First-principles data

## cubic IrPtSi in No. 216, (110) facet, 6.0 Å thick film
hybrid DFT (HSE06) results
remark: doubtful
average DOS within approximately ±0.2 eV of the Fermi level: 0.428 states/eV per atom

## gallium(III) antimonide (GaSb), (100)-oriented film, ≈14-Å-thick layer
vdW-DF3-opt1 results
average DOS within approximately ±0.2 eV of the Fermi level: 0.441 states/eV per atom

## BaCuCrAs2 in I-4m2, (100) surface, 4.1 Å film
WC results
average DOS within approximately ±0.2 eV of the Fermi level: 0.304 states/eV per atom
spin polarisation in the vicinity of the Fermi level: 100 %
largest on-site spin moment: 3.438 Bohr magnetons

## IrNi4Zn5 in P4/mmm, (110) surface, 8.3 Å film
DFT (r2SCAN) results
remark: doubtful
average DOS within approximately ±0.2 eV of the Fermi level: 0.541 states/eV per atom